Simulation summary

decomposition Mo((CH$_{3}$)$_{3}$CN)2(N(CH$_{3}$)$_{2}$)2(a) → Mo((CH$_{3}$)$_{3}$CN)2(N(CH$_{3}$)$_{2}$)(a) + N(CH$_{3}$)$_{2}$(a) on pre-covered Mo(321), 9.0 NH nm⁻², cell cross-section 1.67 nm^2 by r2SCAN+rVV10//rev-vdW-DF2 (remark: the same calculation in rev-vdW-DF2 missed its lab check on clean surfaces' barriers; the layer rearranges into a higher form than its reference, and a lower one may exist; it may split as it lands; the search may have missed a lower arrangement of the layer) => activation energy from the adsorbed reactant 0.38 eV
the reaction CHCHC* → C2H2* + C* on Rh(100) by r2SCAN+rVV10//rev-vdW-DF2 (remark: the same calculation in rev-vdW-DF2 missed its lab check) => activation energy from the adsorbed reactant 0.26 eV
reaction Ru(cymene)(tmm)* → Ru(cyclo[C(CH(CH3)2)CHCHC(CH2)CHCH])(tmm)* + H* on Ru(0001) precovered with 1.9 tmm per nm², 1.59 nm² cell, cymene: p-cymene, tmm: trimethylenemethane by optB88-vdW//rev-vdW-DF2 (remark: the same calculation in rev-vdW-DF2 missed its lab check on clean surfaces' barriers; the barrier may be too high, as the path starts above the reactants' lowest state) => activation energy from the adsorbed reactant 1.12 eV
CCCHO* → HCO* + C2* on Ir(100) by rev-vdW-DF2 (remark: this method missed its lab check) => activation energy from the adsorbed reactant 0.86 eV
reaction Cu(hfac)(cod)* → Cu(cyclo[CCH2CH2CHCHCH2CH2CH])(hfac)* + H* on Al-terminated θ-CuAl2(001) precovered with 21.9 Cu per nm², 1.83 nm² cell, cod: 1,5-cyclooctadiene, hfac: hexafluoroacetylacetonate by optB88-vdW//rev-vdW-DF2 (remark: the same calculation in rev-vdW-DF2 missed its lab check on clean surfaces' barriers; the surface itself rearranges; the layer rearranges into a lower form than its reference; an adsorbed state may be short-lived; it may split as it lands; counts from the reactant's rearranged layer; the layer is metastable) => activation energy from the adsorbed reactant 1.02 eV
reaction Al(N(CH3)2)3* → Al(N(CH3)2)2* + N(CH3)2* on Al-terminated RuAl(100) precovered with 14.9 Al per nm², cell cross-section 1.61 nm^2 by rev-vdW-DF2 (remark: this method missed its lab check on clean surfaces' barriers; the surface itself rearranges; the layer is metastable) => activation energy from the adsorbed reactant 0.87 eV
elementary step P(CH$_{3}$)$_{3}$* → P(CH$_{3}$)$_{2}$* + CH$_{3}$* over Al/Cu-terminated η2-CuAl(001) with lattice axes ordered b < c < a by optB88-vdW//rev-vdW-DF2 (remark: the same calculation in rev-vdW-DF2 missed its lab check) => activation energy from the adsorbed reactant 1.69 eV, E$_{TS}$ − E(gas-phase reactant) 0.27 eV